Simulation summary

## S solute at the fcc Cu Σ5 (001) twist grain boundary, one solute per 0.64 nm² of boundary area
DFT-r2SCAN results
remark: not checked against measurements
segregation energy to the free surface, referenced to a substitutional solute in bulk Cu, without solute migration to another surface site after cleavage (negative favours segregation): -2.28 eV